Within PBEsol+DMFT, inverse trirutile Cr2WO6 (P42/mnm) (remark: not the ground state) is found to have a largest lasting moment of a d shell in the paramagnet of 2.907 μB and a largest instantaneous moment of a d shell of 3.059 μB.
Within PBEsol+DMFT, CuMn2Sn2 (Pmma) is found to have a largest lasting moment of a d shell in the paramagnet of 2.924 μB and a largest instantaneous moment of a d shell of 3.223 μB.
Zr5MoRh4(110) surface (P4/mmm) (4.7 Å film) was studied in PBEsol+DMFT, where its largest lasting moment of a d shell in the paramagnet equals 0.321 μB, its largest instantaneous moment of a d shell equals 1.826 μB and its mass enhancement of the quasiparticles equals 1.094.
A substitutional Co impurity at the Rh site (Co_Rh) in Mn3Rh2Se8 (C2/m) (1 in 4) was studied in PBEsol+DMFT (remark: not the ground state), where its largest lasting moment of a d shell in the paramagnet equals 4.393 μB and its largest instantaneous moment of a d shell equals 4.449 μB.
A substitutional Si impurity at the Al site (Si_Al) in C38-type manganese aluminum germanide (1 in 8) was studied in PBEsol+DMFT, where its largest lasting moment of a d shell in the paramagnet equals 2.163 μB and its largest instantaneous moment of a d shell equals 2.713 μB.
Within PBEsol+DMFT, TaNbFe6 (P4/mmm) is found to have a largest lasting moment of a d shell in the paramagnet of 0.760 μB, a largest instantaneous moment of a d shell of 1.896 μB and a mass enhancement of the quasiparticles of 2.074.
Within PBEsol+DMFT, LaRu2SiAs(100) surface (I4mm) (10.5 Å film) is found to have a largest lasting moment of a d shell in the paramagnet of 0.105 μB, a largest instantaneous moment of a d shell of 1.457 μB and a mass enhancement of the quasiparticles of 1.100.
Within PBEsol+DMFT, the (100) surface of Li2TlMnBr6 (P-1) (10.4 Å film) is found to have a largest lasting moment of a d shell in the paramagnet of 4.179 μB and a largest instantaneous moment of a d shell of 4.266 μB.
A substitutional Na impurity at the Ca site (Na_Ca) (6-fold site) in Ca2LaRuO6 (Pc) (1 in 8) was studied in PBEsol+DMFT (remark: not the ground state), where its largest lasting moment of a d shell in the paramagnet equals 2.226 μB and its largest instantaneous moment of a d shell equals 2.587 μB.
Within PBEsol+DMFT, CrTa2NbC4 (R3m) is found to have a largest lasting moment of a d shell in the paramagnet of 1.477 μB and a largest instantaneous moment of a d shell of 2.327 μB.
A substitutional Mo impurity at the Ta site (Mo_Ta) in M'-type gadolinium tantalate (12.5% Mo) was studied in PBEsol+DMFT, where its largest lasting moment of a d shell in the paramagnet equals 0.948 μB and its largest instantaneous moment of a d shell equals 1.671 μB.
Mo3MnGa2C2 (P3m1) was studied in PBEsol+DMFT, where its largest lasting moment of a d shell in the paramagnet equals 1.819 μB and its largest instantaneous moment of a d shell equals 2.555 μB.
Within PBEsol+DMFT, Fe substituting for Ti in TiO2-II (Pbcn) (1 in 8) is found to have a largest lasting moment of a d shell in the paramagnet of 3.795 μB and a largest instantaneous moment of a d shell of 3.918 μB.
SrNbO3 (R-3c) was studied in PBEsol+DMFT, where its largest lasting moment of a d shell in the paramagnet equals 0.154 μB and its largest instantaneous moment of a d shell equals 1.494 μB.
A substitutional As impurity at the Si site (As_Si) (site 1 of 4) in MnFe3Si8 (P4/mmm) (6.25% As) was studied in PBEsol+DMFT, where its largest lasting moment of a d shell in the paramagnet equals 0.254 μB and its largest instantaneous moment of a d shell equals 1.768 μB.
Fe4TeSe3S4 (Cm) was studied in PBEsol+DMFT, where its largest lasting moment of a d shell in the paramagnet equals 0.096 μB and its largest instantaneous moment of a d shell equals 1.552 μB.
Ir8Pd(100) surface (I4/mmm) (8.1 Å film) was studied in PBEsol+DMFT, where its largest lasting moment of a d shell in the paramagnet equals 0.030 μB, its largest instantaneous moment of a d shell equals 0.836 μB and its mass enhancement of the quasiparticles equals 1.005.
Si substituting for Au in TiAu2 (I4/mmm) (1 in 18) was studied in PBEsol+DMFT, where its largest lasting moment of a d shell in the paramagnet equals 0.622 μB and its largest instantaneous moment of a d shell equals 1.710 μB.
Within PBEsol+DMFT, YMn8Fe4 (Immm) is found to have a largest lasting moment of a d shell in the paramagnet of 1.116 μB and a largest instantaneous moment of a d shell of 2.323 μB.
Within PBEsol+DMFT, MoVS2Se2 (P-6m2) is found to have a largest lasting moment of a d shell in the paramagnet of 0.583 μB and a largest instantaneous moment of a d shell of 1.848 μB.
Within PBEsol+DMFT, the (11-20) surface of Co2NiAl3 (P3m1) (4.0 Å film) is found to have a largest lasting moment of a d shell in the paramagnet of 1.191 μB, a largest instantaneous moment of a d shell of 1.694 μB and a mass enhancement of the quasiparticles of 2.868.
Pd substituting for Al in chalcopyrite CuAlSe2 (I-42d) (1 in 10) was studied in PBEsol+DMFT, where its largest lasting moment of a d shell in the paramagnet equals 0.076 μB and its largest instantaneous moment of a d shell equals 0.556 μB.
D03 Fe3Ge was studied in PBEsol+DMFT, where its largest lasting moment of a d shell in the paramagnet equals 2.408 μB and its largest instantaneous moment of a d shell equals 2.649 μB.
Within PBEsol+DMFT, MgMnF4(010) surface (C2/c) (10.8 Å film) is found to have a largest lasting moment of a d shell in the paramagnet of 4.924 μB and a largest instantaneous moment of a d shell of 4.932 μB.